Computed values

ZnLi2NaF6 [No. 15] was studied in r²SCAN, where its number of electrons in occupied 3d states per Zn atom equals 9.6, its band center ε_3d − E_VBM of occupied Zn states equals -4.72 eV, its number of electrons in occupied 2p states per F atom equals 5.7 and its band center ε_2p − E_VBM of occupied F states equals -1.79 eV.